DFT results

r²SCAN+rVV10 gives CrGeTe4 (Imma, No. 74) an avg. Bader vol. (Cr) of 11.8 Å^3, an avg. Bader vol. (Ge) of 17.4 Å^3 and an avg. Bader vol. (Te) of 34.3 Å^3.